Calculated properties

At the DFT (r2SCAN) level, CaBi2(150) [Cmcm] shows a surface formation energy of 0.48 J m-2. At the DFT (r2SCAN) level, Ni7PdGe8(11-2) [P-1] (ISPIN = 1) shows a surface formation energy of 1.33 J m-2. At the DFT (r2SCAN) level, Nb3Rh7(010) [Cmmm] shows a surface formation energy of 2.73 J m-2. According to DFT (r2SCAN), the (001) surface of Sc5Ga3 [C2/m] has a surface formation energy of 1.31 J m-2.